Simulation summary

According to rev-vdW-DF2, the band of the bend of OH bonded to Al (mixed with the Al-O stretch of OH bonded to Al; one mode per cell) at the reacting site after the step O-H* + Hf(NMe2)4 → O-Hf(NMe2)3* + HNMe2 on (OH + H)/AlN(10-10) at full coverage (one OH atop each surface Al, one H atop each surface N) (0.9 nm² per periodic cell) (remark: the product may have lower forms) has a harmonic wavenumber of 688 cm-1.
At the r2SCAN meta-GGA level, P dopant on the C sublattice at the Si-core Lomer dislocation (pure edge) in silicon carbide [F-43m] (Burgers vector 1/2⟨110⟩, line along ⟨110⟩, glide plane (001), core structure: 5/7 ring, one defect per 12.3 Å of line) (remark: this method missed its lab check in Si; the crystal between the cell's cores is strongly sheared) shows a binding energy to the dislocation (positive if they attract, Fermi level 0.34 eV above the valence band) of 3.19 eV and a binding energy to the dislocation (positive if they attract, Fermi level 1.66 eV above the valence band) of 3.19 eV.
At the r2SCAN meta-GGA level, a hafnium–vacancy defect pair (Hf_Si–Va_N) in beta-silicon nitride (charge +3, on the N site with 3 Si at 1.73 Å, atom: Si with 3 N at 1.67 to 1.70 Å, 2.7 Å from the defect) (remark: the vacancy's electrons may be shared out unevenly) shows a Bader charge of Si (ground state) of 2.92 e and a change in the Bader charge of Si (from the perfect crystal) of -0.16 e.
According to optB88-vdW//rev-vdW-DF2, the reaction HfCp2Cl2(g) + 15/8 SiH3Cl(g) → HfSi(s) + 13/8 CpH(g) + 7/8 SiCl2(g) + 15/16 C2H4(g) + 17/8 HCl(g) (remark: this method missed its lab check, putting depositions too far uphill) has an electronic reaction energy of 4.99 eV, a reaction free energy with each gas at 1 bar (200 °C) of 3.09 eV, a reaction free energy with each gas at 1 bar (300 °C) of 2.68 eV and a reaction free energy with each gas at 1 bar (400 °C) of 2.29 eV.
According to HSE06 on r2SCAN+rVV10 geometries, non-polar orthorhombic (Pbcn) HfO2 with Sc on 6.25% of the cation sites and P on 6.25% of the cation sites (stress-free, one quasi-random Hf28Sc2P2O64 cell) (remark: not checked against measurements) has an energy relative to the polar Pca21 phase of 12.8 meV per formula unit.
At the HSE06 hybrid DFT level, Si on C's site near the interface of nitrided SiO2 on the polar faces of 4H-SiC (6.4 Å into the 4H-SiC from interface 1, the Si face, (0001), of 4H-SiC against nitrided SiO2, at a site bonded to 4 Si) (remark: one site in one model; this method missed its lab check) shows a vertical level above valence band of 4H-SiC (charge +1 to 0) of 0.78 eV, a relaxation energy after the vertical transition (charge +1 to 0) of 0.38 eV, a vertical level above valence band of 4H-SiC (charge 0 to +1) of 0.09 eV, a relaxation energy after the vertical transition (charge 0 to +1) of 0.31 eV and a mass-weighted displacement ΔQ between the charge states (+1/0) of 1.3 amu^½ Å.
At the r2SCAN on r2SCAN+rVV10 geometries level, one H2O molecule in ZrSiO4 (amorphous) (lowest-energy solute site in one amorphous cell, centred 2.28 Å from the nearest atom of the solute-free host, minimum solute–host separation r(H–O) = 1.59 Å) (remark: not checked against measurements; a learned potential made the glass; bonds of the glass change; for the intact gas, which may also react with the glass) shows a solution energy (from the free gas, negative if bound) of -0.91 eV.
According to r2SCAN+rVV10 with HSE06 band edges, an interstitial tantalum atom in B1 lead(II) selenide (remark: a lower state may be missing; a further charge may be stable; this method missed its lab check) has a highest stable charge of 5 e and a lowest stable charge of 3 e.
According to HSE06 hybrid DFT, a phosphorus–hydrogen defect pair (P_Si–H_i) in alpha-quartz silicon dioxide [P3_221] (N↑ − N↓ equivalent to 1 μB at q = -1 and 0 μB at q = -2, higher-lying local minimum at q = -1) (remark: one charge is never the lowest (negative U); the pair isn't bound at some charges; such values missed their lab check) has a relaxation energy (charge -1, from the geometry of charge -2) of 1.55 eV, a Huang Rhys factor (charge -1, from the geometry of charge -2) of 50, an effective phonon energy (charge -1, along the -1/-2 configuration coordinate) of 26 meV, a relaxation energy (charge -2, from the geometry of charge -1) of 1.81 eV, a Huang Rhys factor (charge -2, from the geometry of charge -1) of 52 and an effective phonon energy (charge -2, along the -1/-2 configuration coordinate) of 30 meV.
At the ωB97M-V//ωB97X-D3(BJ) level, the gas-phase dissociative ionization e⁻ + BMe2Ph → BMe2 + Ph⁺ + 2 e⁻ (remark: not checked against measurements) shows a thermochemical threshold energy at 0 K of 13.12 eV.
At the HSE06 hybrid DFT level, a barium–tin defect pair (Ba_Hf–Sn_Hf) in monoclinic hafnium dioxide (charge -1, spin 1/2, about C1 symmetry, nucleus: O with 3 Hf at 2.05 to 2.11 Å, 2.61 Å from the atom with the most spin) shows a net p spin on the atom (in its PAW sphere) of 0.022 electrons.
According to TASK on r2SCAN+rVV10 geometries, an MFM capacitor at V = 0 (film: Pca21 HfO2 (001), both electrodes: W (110)) (8 cation planes thick, bcc W strained to fit the film, abrupt single-domain model, polarization counted from cubic fluorite, with 1 O removed for each outermost cation at its top interface, polarized toward the top interface) (remark: not checked against measurements) has an out-of-plane electric field in the film (negative if it opposes the polarization) of -6.5 MV/cm.